First-principles data

Compound, Symmetry, Theory, Remark, ΔH_mix relative to BN (Fmm2) and BP (Fmm2) [meV/atom]
B₂PN, Amm2, r2SCANh, doubtful: it includes the strain energy of another functional's geometry, 433.5